Computed values

| compound | system | functional | remark | result |
|---|---|---|---|---|
| magnesium on the gallium site near the interface of a-SiO₂ on a-InGaZnO₄ | at a depth of 2.7 Å in amorphous InGaZnO₄ from interface 1 | DFT (r2SCAN) | one site in one model; a metastable level in HSE06; the glass itself may hold the carrier; the same calculation in HSE06 missed its lab check | 0/-1 trap level above the valence band edge of amorphous InGaZnO₄ 0.26 eV |
| N interstitial near the amorphous Al₂O₃/amorphous InGaZnO₄ interface | 1.1 Å into the amorphous InGaZnO4 from interface 1, bonded to 1 Ga + 2 O at charge +3, bonded to 1 Al + 1 Ga + 1 O + 1 Zn at charge -1 | hybrid DFT (HSE06) | one site in one model; the glass itself may hold the carrier; a lower electronic state wasn't relaxed; not converged with the cell's size; this method missed its lab check | +3/+1 trap level above the valence band edge of amorphous InGaZnO₄ 2.02 eV; energy from the +3/+1 transition level up to the amorphous InGaZnO₄ CBM 0.60 eV; +3/+1 trap level above the valence band edge of amorphous Al₂O₃ 1.62 eV; energy from the +3/+1 transition level up to the amorphous Al₂O₃ CBM 3.81 eV |